DFT results

compound	space group	case	theory	remark	result
CaNiPN	P4/nmm	-	HSE03	-	calculated band gap E_g 0.00 eV
Si4CGe3	P-4m2	-	DFT-LDA	doubtful: it includes the strain energy of another functional's geometry	enthalpy of formation 0.25 eV/atom
Si4Ge3Sn	Cm	-2% biaxial strain in the (001) plane	HSEsol	-	strain energy 8.589 meV per atom; ⟨σ_∥⟩ (tension positive) -3.066 GPa
Sr2Ag	I4/mmm	-	BLYP	-	volume per atom 37.8 Å3/atom
Zn2Hg4Se5Te	P3m1	+2% biaxial strain in the (10-10) plane	Stillinger-Weber (force field)	without LO-TO splitting	maximum zone-center phonon frequency (no LO-TO splitting) 305 cm^-1
ZrNbRu	I4mm	-	hybrid DFT (HSE06)	-	DOS within ~0.2 eV of E_F 0.296 states/eV per atom; ⟨v_F⟩ 7.473 10⁵ m/s; G_VRH 100.1 GPa; modulus of elasticity (Hill average) 256.1 GPa; elastic modulus C11 368.2 GPa; elastic modulus C12 102.3 GPa
AuCoSe2	P63/mmc	-	DFT (PBEsol)	-	volume per atom 19.0 Å3/atom
PbFCl-type BaFI	-	-	SCAN	doubtful: it includes the strain energy of another functional's geometry	enthalpy of formation -3.25 eV/atom
NaGaGeO4	I-4	-	DFT (PBEsol)	-	calculated E_g (direct) 3.472 eV
Hf4GaPbAs6	I-42m	-	DFT (r2SCAN)	-	DOS within ~0.4 eV of E_F 0.372 states/eV per atom; G_VRH 44.00 GPa; modulus of elasticity (Hill average) 116.5 GPa; elastic modulus C11 236.0 GPa; elastic modulus C12 30.84 GPa; elastic modulus C13 64.03 GPa
Hf3NbBi2P2	P3m1	-	hybrid DFT (HSE06)	-	volume per atom 20.6 Å3/atom
Cs3Ag2Br	P4/mmm	-	rev-vdW-DF2	-	volume per atom 43.2 Å3/atom